| Formula | System | Theory | Remark | Smallest bonded Al–O distance [Å] | Distance from Al to its farthest bonded O neighbor [Å] | Length of the Al-O bond to the adsorbed species [Å] |
|---|---|---|---|---|---|---|
| a-Al<sub>2</sub>O<sub>3</sub> with OH coverage of 7.2 nm⁻² | surface Al atom (bonded to 5 O, and to O of the adsorbate; 2.0 Å below the adsorbate-free surface's top heavy atom) beside intact adsorbed MeCHO, coverage 0.90 per nm² | r2SCAN+rVV10 | one small patch, and a learned potential made the glass; the surface is metastable, as it has a lower form; at best metastable, as a reacted form is lower | 1.83 | 2.08 | 2.00 |